Q: What does r2SCAN molecular dynamics give for the recoil ejection of Mg from the surface of clean MgO(100) after replacing O with 2 Cl at 0.7 nm⁻² (out-of-plane outward kick to Mg, recoil energy 12.66 eV, surface bonds 4 Mg-O and 1 Mg-Cl, 2.45 Å below the highest atom, 1.41 nm² cell, T 0 K, one MD run)?
A: The greatest force pulling the Mg back is 4.54 eV/Å, the rise of the Mg at the greatest force is 1.79 Å, the angle of its flight from the normal (as the Mg comes clear) is 7 degrees, the kinetic energy of its lateral motion (as the Mg comes clear) is 0.02 eV, the kinetic energy of the slab (as the Mg comes clear) is 0.78 eV and the largest displacement in the slab (as the Mg comes clear) is 0.58 Å.